HSE06, on the structure from r2SCAN+rVV10 predicts that scheelite lithium yttrium fluoride has a high-frequency dielectric constant (HSE06) of 2.18.

r2SCAN gives the titanium niobium boride Ti$_{2}$NbB$_{4}$ (space group Immm, No. 71) a phonon-limited resistivity at 300 K along the most conductive direction (r2SCAN) of 10.14 uOhm cm.

HSE06 predicts that PbHgF6 (space group R-3) has a calculated lowest direct bandgap of 3.08 eV.

r2SCAN gives the actinium hafnium oxide Ac$_{2}$HfO$_{5}$ (space group Pnma, No. 62) a calculated band-gap energy of 3.46 eV.

r2SCAN gives CsCd4SnAs2 (space group P4/mmm) a cell volume per atom of 28.9 Å3/atom.

r2SCAN+rVV10 predicts that K2ZnPF (space group P63/mmc) has a calculated Kane parameter E$_{p}$ for the transition across the lowest direct bandgap of 2.79 eV.

r2SCAN predicts that YB7O12 (space group P-3) has a cell volume per atom of 11.4 Å3/atom.

r2SCAN predicts that sulvanite-type copper tantalum sulfide has a crystal density of 5.01 g cm⁻³ and a cohesive energy of 4.65 eV/atom.

r2SCAN predicts that sulvanite-type copper vanadium telluride has a heat of formation of -0.30 eV/atom.

HSE06 gives the lutetium indium fluoride LuInF$_{6}$ (space group R$\bar{3}$, No. 148) a calculated band-gap energy of 7.93 eV.

r2SCAN predicts that YNiAsO (space group P4/nmm) has an Allen-Dynes logarithmic average frequency ω$_{ln}$ calculated with the r2SCAN functional of 11.6 meV, an intrinsic London penetration depth calculated with r²SCAN of 61 nm, a clean-limit coherence length (r2SCAN) of 208 nm, a Fermi-surface variation of the superconducting energy gap Δ calculated with r2SCAN of 31 % and a λ⟨ω²⟩ (r2SCAN) of 173 meV².

r2SCAN gives silver tricyanomethanide (AgC$_{4}$N$_{3}$) (space group Ima2, No. 46) an optical permittivity ε$_{opt}$ of 3.34.

PET-OMAD, quasi-harmonic to first order (on a structure that the potential relaxed and DFT didn't) gives the tantalum antimonide Ta$_{5}$Sb$_{4}$ (space group I4/m, No. 87) an orientationally averaged coefficient of linear thermal expansion α at 300 K from a machine-learned interatomic potential of 9.4 ppm/°C, an average linear CTE (300–1000 K, MLIP) of 9.7 ppm/°C, a MLIP-predicted mode-averaged Gruneisen parameter at T = 300 K of 1.61, an axial thermal expansivity along a at T = 300 K using a machine-learned force field of 9.0 ppm/°C, a linear thermal expansion coefficient along the b axis at 300 K from a machine-learned potential of 9.0 ppm/°C and a thermal expansion coefficient along the c axis at 300 K from a machine-learned potential of 10.2 ppm/°C.

PBEsol gives the lithium magnesium chloride Li$_{2}$MgCl$_{4}$ (space group Cmc2$_{1}$, No. 36) a maximum longitudinal piezoelectric constant e$_{33}$ of 0.37 C/m², a maximum longitudinal piezoelectric coefficient d$_{33}$ of 27.0 pC/N, a g$_{33}$,max of 493.8 mV m/N, a highest piezoelectric charge constant in shear of 38.3 pC/N, a hydrostatic piezoelectric coefficient d$_{h}$ of 3.8 pC/N and a maximum thickness-extensional electromechanical coupling k_t² of 13.7 %.

the free ion's multiplets predicts that layered perovskite neodymium dititanate has an effective paramagnetic moment μ$_{eff}$ of the isolated f-electron ion at 300 K of 3.7 Bohr magnetons.

r2SCAN+rVV10 predicts that Ge$_{3}$Se$_{2}$Br$_{2}$ (space group Cm, No. 8) has a cell volume per atom of 25.7 Å3/atom.